First-principles data

r²SCAN+rVV10 predicts that Ti5Te4(110) grown on AlF3(11-20) (remark: this method failed a lab check: work of separation) has a work of separation per unit area of 0.36 J m⁻². r²SCAN+rVV10 with HSE06 band edges predicts that the BaSe(100)/BiO2(11-1) interface has a VBO (BaSe − BiO2) of 1.70 eV and a CBO (BaSe − BiO2) of 2.05 eV. r²SCAN+rVV10 with HSE06 band edges predicts that 1T-TaSe2/monolayer MoSi2N4 (remark: this method failed a lab check: a barrier's change between two contacts, against spectra) has a ΦBn of 1.379 eV and a ΦBp of 0.998 eV. r²SCAN+rVV10 predicts that RuAl(110) in contact with wurtzite-type AlN(10−10) (remark: this method failed its lab check) has an interface separation energy of 2.54 J m⁻², a work of adhesion (capped at twice the metal surface energy) of 2.54 J m⁻² and an equilibrium wetting angle θeq of 93 degrees. DFT-r2SCAN gives crystalline NbZrN2 on amorphous HfO2 with 2 O/nm² between them (remark: a learned potential made the glass) a Φm,vac (separated metal slab) of 4.728 eV and a W_sep (unrelaxed) of 4.079 J m⁻². r²SCAN+rVV10 predicts that TiSi2(010) [Fddd] grown on Sb2Te3(0001) has a smallest cross-interface atomic separation of 2.79 angstrom and a dipole potential step across the interface of -0.09 eV. HSE06 with spin–orbit coupling predicts that AlAs0.875P0.125/GaAs0.75P0.25 on AlAs(001) has a CBO (GaAs0.75P0.25 − AlAs0.875P0.125) of 0.082 eV, a VBO (AlAs0.875P0.125 − GaAs0.75P0.25) of -0.566 eV, a calculated band gap of AlAs0.875P0.125 of 1.951 eV and a calculated band gap of GaAs0.75P0.25 of 1.468 eV. r²SCAN+rVV10 predicts that Pm(0001) grown on Ca3GeO(121) (remark: this method failed a lab check: work of separation) has a work of separation per unit area of 1.04 J m⁻².